DFT results

At the r²SCAN level, Cl at the Σ3 (111)[1-10] symmetric tilt grain boundary in bcc Mo (substituting for Mo 1.3 Å from the boundary plane, one solute atom per 0.69 nm²) (remark: this method missed its lab check) shows a segregation energy relative to a substitutional site in bulk Mo (negative = favorable segregation) of -1.58 eV.